With harmonic transition-state theory on optB88-vdW//rev-vdW-DF2, we obtain for the reaction (Cp)* → cyclo[CCHCHCHCH]* + H* on Sc/Si-terminated ScSi(010) (axes c < a < b) (remark: the same calculation in rev-vdW-DF2 missed its lab check on barriers) a 200 °C forward rate constant, log10(k/s⁻¹) of -3.1, a 300 °C forward rate constant, log10(k/s⁻¹) of -0.3, a 400 °C forward rate constant, log10(k/s⁻¹) of 1.6 and a log10 kb (s⁻¹ per site, unit coverages) at 300 °C of 2.3.
With r²SCAN, we obtain for a Zn atom (bonded to 3 O; to 4 O without the defect; 2.09 Å from the defect) at an O vacancy with one H 3.4 Å away (charge +1; as H on metal; the missing O was bonded to 2 Ga and 1 Zn; the metals nearest to the vacant site are Ga at 1.7 Å, Ga at 2.0 Å, Zn at 2.1 Å, Ga at 3.3 Å and Zn at 3.4 Å) in amorphous Ga-Zn-O with Ga:Zn = 2:1 (remark: such values missed their lab check; a learned potential made the glass) a nuclear quadrupole coupling constant C_Q of ⁶⁷Zn of 52.5 MHz and an electric-field-gradient (EFG) asymmetry η of 0.48.
Calculations on a SrZrO3–BaZrO3 perovskite superlattice with (111) orientation (1 and 1 cation planes in turn, stress-free, space group Pmn21, pseudocubic axes a ≤ b ≤ c) with LDA (remark: not checked against measurements) yield an a-axis length of 4.089 Å, a unit-cell dimension b of 4.109 Å, a c-axis lattice constant of 4.109 Å, a V per formula unit of 69.05 Å^3, a mean bridging-anion bond angle between neighbouring octahedra of 160.8 ° and a largest departure of a unit-cell angle from 90° of 0.1 °.
With r²SCAN on r²SCAN+rVV10 geometries, we obtain for the reaction Hf-O + H2 → Hf-H + H-O of one molecule with one Hf-O bond in non-crystalline HfAl2O5 (at one representative 2.11 Å Hf–O bond, attacked Hf coordinated by 7 O, leaving O by 2 Al and 1 Hf at 100° and 101° to that bond) (remark: barely checked against measurements; a learned potential made the glass; other bonds change too; probably about 0.2 eV too low, to judge by coupled cluster on molecules; the search is unsure in glasses with a metal; the attacked bond doesn't fully break) an energy of the activated complex relative to the free gas and the bare glass of 2.66 eV and an energy barrier relative to the most stable pre-reaction complex at the bond of 1.61 eV.